BaPbCu2Te4 (space group Imma) / MACE-MPA-0 (machine-learned potential) (remark: doubtful: the cell and its end members may not have kept one structure) / excess enthalpy over a mechanical mixture of P4/nmm BaCuTe2 and P4/nmm PbCuTe2 -7.118 meV per atom